Calculated properties

Calculations on C8H18Cu3N12O6S2 in P-1 with r²SCAN+rVV10 yield a mean Bader charge (Cu) of 1.18 e, a mean Bader charge (C) of 0.31 e, a mean Bader charge (O) of -1.26 e, a mean Bader charge (N) of -0.20 e, a mean Bader charge (H) of 0.08 e and a mean Bader charge (S) of 1.26 e.